DFT results

| Crystal | Symmetry | Functional | Theoretical smallest direct band-gap energy E$_g$,dir [eV] | Theoretical band gap with SOC [eV] |
|---|---|---|---|---|
| LiBaSb | P6$_3$/mmc | HSE06 | 1.45 | 1.05 |